{"compound": "Zr2Si (dizirconium silicide)", "space_group": "I4/mcm", "system": "Zr monovacancy", "method": "DFT (r2SCAN)", "defect relaxation volume (96-site supercell) [Å3]": -3.2}